{"compound": "surface-hydroxylated (-111)-oriented monoclinic HfO₂ carrying 2.3 terminally bound and 2.3 bridged OH per nm²", "system": "reaction O-[C3H9Si]* + MoCl5 → O-MoCl4* + [C3H9Si]Cl at a full inhibitor layer of (dimethylamino)trimethylsilane (bound by SiMe3(NMe2) + H* → SiC3H9* + C2H7N; 3.1 per nm²), less one molecule per cell,, 1.31 nm² cell, gas at 10 Pa", "method": "transition-state theory on rev-vdW-DF2//r2SCAN+rVV10", "remark": "not checked against measurements; other bonds change too; the reference layer relaxed to a lower form; with estimated vibrations", "base-10 logarithm of the unimolecular rate constant from the adsorbed state in s⁻¹ at 400 °C": 7.3}
{"compound": "bare Cu(111)", "system": "reaction Ru(tmm)(CO)3 → Ru(tmm)(CO)2* + CO* (Ru(tmm)(CO)3 = tricarbonyl(trimethylenemethane)ruthenium) at a full inhibitor layer of 1-hexyne (bound by BuCCH → C6H9* + ½ H2; 6.1 per nm²), 1.48 nm² cell, gas at 10 Pa", "method": "transition-state theory on rev-vdW-DF2//r2SCAN+rVV10", "remark": "not checked against measurements; a surface atom is drawn up, over an unknown barrier; from a constrained structure, not a true saddle; its electronic state is in doubt; with estimated vibrations", "base-10 logarithm of the unimolecular rate constant from the adsorbed state in s⁻¹ at 250 °C": -19.5, "log10 of the reaction probability per impingement at T = 250 °C": -35.9}